Calculated properties

- (010)-oriented As1 P5 Y6 surface (C2/m, no. 12), 11.9 Å slab: HSE06 calculated band gap 0.00 eV
- Al5 Cu2 Ni2 Ru1, (110) film, around 8 Å in thickness, indices relative to the ordered structure's axes: optB88-vdW calculated band gap 0.00 eV
- gamma′-Ni3Al (Pm-3m, no. 221): HSE06 calculated band gap 0.00 eV [experimental value: band gap = 0 eV (Cu3Au type, a metal, no gap)]
- (10-11)-oriented Ca1 Y3 surface (P63/mmc, no. 194), 8.5 Å slab: PBEsol calculated band gap 0.00 eV
- (110)-oriented Cu1 Gd1 S2 surface (P21/c, no. 14), 9.3 Å slab: r²SCAN calculated band gap 1.63 eV
- (010)-oriented F8 Mg1 Sr1 Zn2 surface (Cmmm, no. 65), 7.0 Å slab: vdW-DF calculated band gap 5.19 eV
- Au1 Ca1 Pt1 Sr1 (F-43m, no. 216): HSE06 calculated band gap 0.00 eV
- Sb2 Se3 (P21/c, no. 14): r2SCAN+D3(BJ) calculated band gap 1.13 eV [experimental value: Sb2 Se3 (orthorhombic, Pnma): band gap = 1.2 eV]
- Au1 Br4 Cl2 Cs2 Cu1 (I4/mmm, no. 139): SCAN+rVV10 calculated band gap 0.91 eV
- (311)-oriented Cr1 Mo1 surface (Fd-3m, no. 227), 5.4 Å slab: WC calculated band gap 0.00 eV
- C1 Ga2 V6 (I4/mmm, no. 139): LDA calculated band gap 0.00 eV
- CsAlSe2 (Ama2), (110) surface, 8.3 Å film: HSE06 calculated band gap 3.21 eV